First-principles data

wurtz-stannite copper zinc silicon sulfide; r²SCAN; r2SCAN-calculated ε_inf 6.70
Cs2SeCl6 (cesium hexachloroselenate) (Fm-3m); r²SCAN; r2SCAN-calculated ε_inf 3.41
K2O4Sr (P6_3/mmc); r²SCAN; r2SCAN-calculated ε_inf 2.85
CdSe4SnTl2 (I-42m); r²SCAN; r2SCAN-calculated ε_inf 8.49
BrISc2Se2 (Pmm2); r²SCAN; r2SCAN-calculated ε_inf 6.03
CuLiO (I4/mmm); r²SCAN; r2SCAN-calculated ε_inf 5.36
tetragonal germanium disulfide (I-42d); r²SCAN; r2SCAN-calculated ε_inf 5.52
ILuO4Y2 (Cmcm); r²SCAN; r2SCAN-calculated ε_inf 4.21
Cs2CaBr4 (Pbam); r²SCAN; r2SCAN-calculated ε_inf 2.72
AgMgN (Fddd); r²SCAN; r2SCAN-calculated ε_inf 9.14
CsBiP2O7 (Cm); r²SCAN; r2SCAN-calculated ε_inf 2.81
NaO6TaW (R3); r²SCAN; r2SCAN-calculated ε_inf 3.56